Simulation summary

Task: estimate the r2SCAN result for trigonal C4 Si4 Sn1 V1 (P3m1, #156) (remark: doubtful: it includes the strain energy of another functional's geometry).
Answer: ΔH_f 0.2 eV/atom

Q: What does r2SCAN+D3(BJ) give for orthorhombic B3 Ga1 N2 P2 (Imm2, #44) (+1.6% biaxial strain parallel to (010), zero out-of-plane strain)?
A: The theoretical band gap is 1.7 eV.